K4Ta3O10 [I4/mmm, tetragonal] was studied in r²SCAN, where its density equals 6.01 g/cm³, its energy above competing phases equals 41 meV/atom, its cohesive energy equals 5.97 eV/atom and its states at Fermi level equals 0.24 per eV per atom.

InSbTe3 [P2_1/m, monoclinic] was studied in r2SCAN+rVV10, where its density equals 6.39 g/cm³, its energy above competing phases equals 13 meV/atom, its cohesive energy equals 2.85 eV/atom and its states at Fermi level equals 0.04 per eV per atom.

Within r²SCAN, Fe3Co3Ga2 [Pmmm, orthorhombic] is found to have a density of 8.55 g/cm³, an energy above competing phases of 61 meV/atom, a cohesive energy of 4.39 eV/atom and a states at Fermi level of 0.36 per eV per atom.

Ga2GeO5 [Pnnm, orthorhombic] was studied in r2SCAN+rVV10, where its density equals 4.98 g/cm³, its energy above competing phases equals 37 meV/atom and its cohesive energy equals 5.06 eV/atom. Experimentally, Ga2GeO5 (Pnnm) has a density of 4.98 g/cm³.

Mg4TeSe3 [R-3m] was studied in r2SCAN+rVV10, where its density equals 4.42 g/cm³, its energy above competing phases equals 34 meV/atom and its cohesive energy equals 3.56 eV/atom.

Within OFR2, VFeSb [P63/mmc] is found to have a density of 8.80 g/cm³ and a states at Fermi level of 1.05 per eV per atom.

Within r2SCAN+U, Ni18MnO20 [I4/mmm, tetragonal] is found to have a density of 6.52 g/cm³ and an energy above competing phases of 6 meV/atom.

ScCl3 [C2/m, monoclinic] was studied in r2SCAN+rVV10, where its density equals 2.44 g/cm³, its energy above competing phases equals -740 meV/atom and its cohesive energy equals 4.55 eV/atom. When ScCl3 (R-3) is measured, the cohesive energy is 4.45 eV per atom (heats of formation). When ScCl3 (rhombohedral, R-3) is measured, the density is 2.39 g/cm³ (298 K, X-ray density).

Within r²SCAN, Y2Co3P4 [P-4m2, tetragonal] is found to have a density of 5.94 g/cm³, an energy above competing phases of 53 meV/atom, a cohesive energy of 5.04 eV/atom and a states at Fermi level of 0.37 per eV per atom.

Ti5GaSb2 [I4/mcm, tetragonal] was studied in r²SCAN, where its density equals 6.51 g/cm³, its energy above competing phases equals -43 meV/atom, its cohesive energy equals 4.54 eV/atom and its states at Fermi level equals 0.65 per eV per atom.

Cu [Fm-3m, cubic] (non-spin-polarized) was studied in r²SCAN, where its density equals 9.23 g/cm³, its cohesive energy equals 3.89 eV/atom and its states at Fermi level equals 0.285 per eV per atom. Measurements on Cu (Fm-3m) find a cohesive energy of 336 kJ/mol (heat of sublimation). Measurements on Cu (fcc, Fm-3m) find a density of 8.93 g/cm³.

Within r²SCAN, Tc2Fe4Ga2C [P4/mmm, tetragonal] is found to have a density of 8.46 g/cm³, an energy above competing phases of 110 meV/atom, a cohesive energy of 4.97 eV/atom and a states at Fermi level of 0.54 per eV per atom.

ScZr2N3 [P-3m1, trigonal] was studied in r²SCAN, where its density equals 6.29 g/cm³, its energy above competing phases equals 12 meV/atom and its states at Fermi level equals 0.26 per eV per atom.

Within r²SCAN, anticotunnite Cs2Se is found to have a density of 4.26 g/cm³, an energy above competing phases of -170 meV/atom and a cohesive energy of 2.58 eV/atom. Experiment gives Cs2Se (phase not stated) a density of 4.39 g/cm³ (pycnometric) and a cohesive energy of 2.85 eV per atom (heats of formation).

Within r2SCAN+U, post-perovskite Fe2O3 is found to have a density of 5.55 g/cm³ and an energy above competing phases of 176 meV/atom. Experiment gives Fe2O3 (hematite, R-3c) a density of 5.27 g/cm³ (298 K).

Within r2SCAN+U, YbMnO3 [Pnma] is found to have a density of 8.37 g/cm³, an energy above competing phases of 25 meV/atom and a states at Fermi level of 0.65 per eV per atom.

Sc2ZnS [Cmcm, orthorhombic] was studied in r²SCAN, where its density equals 4.20 g/cm³, its energy above competing phases equals 20 meV/atom and its states at Fermi level equals 0.59 per eV per atom.

Cs2KAsF6 [Fm-3m, cubic] was studied in r²SCAN, where its density equals 4.17 g/cm³, its energy above competing phases equals 40 meV/atom and its cohesive energy equals 3.73 eV/atom.

Within r²SCAN, HoMnSn2 [P2_1/m, monoclinic] is found to have a density of 7.95 g/cm³, an energy above competing phases of 181 meV/atom and a states at Fermi level of 0.50 per eV per atom.

Zn5Se4S [R3m] was studied in r2SCAN+rVV10, where its density equals 5.14 g/cm³, its energy above competing phases equals 8 meV/atom and its cohesive energy equals 3.08 eV/atom.

BaYSi4N7 [P6_3mc, hexagonal] was studied in r2SCAN+rVV10, where its density equals 4.65 g/cm³, its energy above competing phases equals -21 meV/atom and its cohesive energy equals 6.12 eV/atom. As measured, it has a density of 4.634 g/cm³ (powder, from X-ray cell).

PbZrO4 [I4_1/a, tetragonal] was studied in GGA-PBEsol, where its density equals 8.32 g/cm³ and its energy above competing phases equals 43 meV/atom.

Within r²SCAN, CuAl3As2Se2 [P-4m2] is found to have a density of 4.22 g/cm³, an energy above competing phases of 10 meV/atom and a cohesive energy of 3.86 eV/atom.

CuV5O12 [C2] was studied in r2SCAN+U, where its density equals 3.56 g/cm³ and its energy above competing phases equals 23 meV/atom.